First-principles data

compound	space group	system	theory	theoretical bandgap [eV]
GaBNAs	P6̄m2	-0.5% (0001) biaxial strain	GW (G0W0 from r2SCAN)	0.4
In₃AlN₃P	P3m1	-	LAK	0.0